Task: estimate the r2SCAN result for CsRbLi4Cl6 [C2/m].
Answer: volume 23.8 A^3/atom

Task: estimate the HSE06 result for monoclinic Zn$_{2}$HgMgTe$_{2}$Se$_{2}$ [C2].
Answer: hole eff. mass (directional harmonic avg.) 0.314 m_e, Voigt–Reuss–Hill shear modulus 19.92 GPa, VRH Young's modulus 52.52 GPa, ω$_{max}$(Γ) of the simulation cell 291.9 cm^-1, mixing energy relative to MgHgZn$_{2}$Se$_{4}$ and MgHgZn$_{2}$Te$_{4}$ in the I-42m structure 9.943 meV per atom and Poisson's ratio from the Hill-averaged bulk and shear moduli 0.318